Simulation summary

| Formula | Symmetry | Functional | Remark | Result |
|---|---|---|---|---|
| Mn4C2PSe | P-6m2 | DFT-HSE06 | doubtful | G_Hill 49.25 GPa; Hill-averaged Young's modulus 126.6 GPa; elastic stiffness c11 156.1 GPa; elastic stiffness c12 70.69 GPa; elastic stiffness c13 62.08 GPa; elastic stiffness c33 183.1 GPa |
| Li6AsBi | P-6m2 | DFT-PBEsol | - | G_Hill 25.11 GPa; Hill-averaged Young's modulus 59.16 GPa; elastic stiffness c11 74.45 GPa; elastic stiffness c12 18.62 GPa; elastic stiffness c13 2.30 GPa |
| Cu3IrSc4 | P4/mmm | MACE-MPA-0 (machine-learned potential) | - | G_Hill 47.25 GPa; Hill-averaged Young's modulus 121.7 GPa; elastic stiffness c11 149.3 GPa; elastic stiffness c12 71.47 GPa; elastic stiffness c13 67.13 GPa; elastic stiffness c33 148.8 GPa |
| SnMnAgTlCl6 | R3 | MACE-MPA-0 (machine-learned potential) | - | G_Hill 7.34 GPa; Hill-averaged Young's modulus 20.33 GPa; elastic stiffness c11 45.27 GPa; elastic stiffness c12 26.25 GPa; elastic stiffness c13 22.43 GPa; elastic stiffness c33 36.14 GPa |
| CdRu3Ta8 | P4/mmm | MACE-MPA-0 (machine-learned potential) | - | G_Hill 53.58 GPa; Hill-averaged Young's modulus 148.0 GPa; elastic stiffness c11 275.9 GPa; elastic stiffness c12 185.7 GPa; elastic stiffness c13 182.7 GPa; elastic stiffness c33 230.1 GPa |
| WTa2ZrC4 | C2/m | SevenNet-l3i5 (machine-learned potential) | - | G_Hill 128.1 GPa; Hill-averaged Young's modulus 331.7 GPa; VRH Poisson's ratio 0.295; v_L (polycrystal) 5.984 km/s; polycrystalline shear wave velocity 3.227 km/s; Θ_D (elastic) 474.3 K |
| Sn8Au2Ni3Co | Pm | PET-OMat-S (machine-learned potential) | - | G_Hill 34.81 GPa; Hill-averaged Young's modulus 91.91 GPa; VRH Poisson's ratio 0.320; v_L (polycrystal) 3.768 km/s; polycrystalline shear wave velocity 1.938 km/s; Θ_D (elastic) 237.2 K |
| V2La3O7 | I4/mmm | CHGNet 0.3.0 (machine-learned potential) | not the ground state | G_Hill 41.02 GPa; Hill-averaged Young's modulus 112.2 GPa; elastic stiffness c11 228.7 GPa; elastic stiffness c12 96.80 GPa; elastic stiffness c13 100.6 GPa; elastic stiffness c33 218.2 GPa |
| Zr3TiIn2C2 | P3m1 | SevenNet-l3i5 (machine-learned potential) | - | G_Hill 50.14 GPa; Hill-averaged Young's modulus 130.5 GPa; elastic stiffness c11 186.9 GPa; elastic stiffness c12 82.90 GPa; elastic stiffness c13 67.05 GPa; elastic stiffness c33 177.9 GPa |
| Co2Ni13 | C2/m | PET-OMat-S (machine-learned potential) | - | G_Hill 97.58 GPa; Hill-averaged Young's modulus 251.6 GPa; VRH Poisson's ratio 0.289; v_L (polycrystal) 6.031 km/s; polycrystalline shear wave velocity 3.283 km/s; Θ_D (elastic) 493.7 K |
| SnZn4GeO8 | C2/m | rigid-ion Morse (force field) | - | G_Hill 75.28 GPa; Hill-averaged Young's modulus 196.4 GPa; VRH Poisson's ratio 0.304; v_L (polycrystal) 6.470 km/s; polycrystalline shear wave velocity 3.430 km/s; Θ_D (elastic) 516.9 K |
| PbSrBa2S4 | P2/m | PET-MAD-S 1.6+D3(BJ) (machine-learned potential) | - | G_Hill 30.45 GPa; Hill-averaged Young's modulus 76.18 GPa; VRH Poisson's ratio 0.251; v_L (polycrystal) 4.322 km/s; polycrystalline shear wave velocity 2.492 km/s; Θ_D (elastic) 266.5 K |